anti-NiAs-type niobium mononitride | GGA-PBE | ΔH$_{f}$ -1.0 eV atom⁻¹; vs expt.: NbN (phase not stated): formation enthalpy = -236.4 kJ/mol (298.15 K)
Zn$_{5}$Pt$_{5}$Sr$_{2}$ in Amm2, orthorhombic | AM05 (remark: doubtful: it includes the strain energy of another functional's geometry) | ΔH$_{f}$ -0.6 eV atom⁻¹
ordered Si$_{0.5}$Sn$_{0.5}$ in P6$_{3}$mc, hexagonal | PBE+SOC (remark: doubtful: it includes the strain energy of another functional's geometry) | ΔH$_{f}$ 0.2 eV atom⁻¹
CoCu in P2/m | vdW-DF-C09 (remark: doubtful: it includes the strain energy of another functional's geometry) | ΔH$_{f}$ 0.1 eV atom⁻¹
ordered Ge$_{0.5}$Si$_{0.5}$O$_{2}$ in C222$_{1}$, orthorhombic | PW91 (remark: doubtful: it includes the strain energy of another functional's geometry) | ΔH$_{f}$ -2.2 eV atom⁻¹
TiWS$_{2}$Se$_{2}$ in P-6m2, hexagonal | MACE-MPA-0 (machine-learned potential) (remark: doubtful: it includes the strain energy of another functional's geometry) | ΔH$_{f}$ -0.8 eV atom⁻¹
alpha-cristobalite SiO2 in P41212 | PBE+D3(BJ) (remark: doubtful: it includes the strain energy of another functional's geometry) | ΔH$_{f}$ -2.6 eV atom⁻¹; vs expt.: formation enthalpy = -906.9 kJ/mol (α-cristobalite, 298 K)
Ga$_{3}$In$_{2}$YSc$_{3}$N$_{9}$ in P31m, trigonal | SevenNet-0 (machine-learned potential) | ΔH$_{f}$ -0.8 eV atom⁻¹